{"formula": "Al₂Zn₄Te₅(001) surface", "sg": "I4₁/amd, #141", "xc": "r²SCAN+rVV10", "workfunction [eV]": 4.5}
{"formula": "ordered LiIn₀.₅Al₀.₅(001) surface", "sg": "Pmma, #51", "xc": "r²SCAN", "workfunction [eV]": 3.9}
{"formula": "Rh₅Si₃(010) surface", "sg": "Pbam, #55", "xc": "GGA-PBEsol", "workfunction [eV]": 4.4}
{"formula": "NbTi₂N₄(021) surface", "sg": "Cmmm, #65", "xc": "GGA-PBEsol", "workfunction [eV]": 5.4}
{"formula": "Lu2Y2C3", "sg": "I213", "case": "(100) surface", "xc": "r²SCAN", "workfunction [eV]": 2.9}
{"formula": "divanadium carbide (V₂C)", "sg": "Pnma, #62", "case": "(201) slab", "xc": "r²SCAN", "workfunction [eV]": 4.0}
{"formula": "Fe3Ni", "sg": "P4/mmm", "case": "(102) surface", "xc": "r²SCAN", "workfunction [eV]": 4.9}
{"formula": "W3N2", "sg": "R-3m", "case": "(10-11) surface", "xc": "r²SCAN", "workfunction [eV]": 4.9}
{"formula": "Pb₅Ca(131) surface", "sg": "Cmmm, #65", "xc": "r²SCAN", "workfunction [eV]": 3.5}
{"formula": "AlRuRe(110) surface", "sg": "P4mm, #99", "xc": "GGA-PBEsol", "workfunction [eV]": 5.0}
{"formula": "AlOs₃Sc₂(10-11) surface", "sg": "P6₃/mmc, #194", "xc": "r²SCAN", "workfunction [eV]": 3.5}
{"formula": "ordered Ba₀.₅Ca₀.₅Au₂(0001) surface", "sg": "P6/mmm, #191", "xc": "r²SCAN", "workfunction [eV]": 1.8}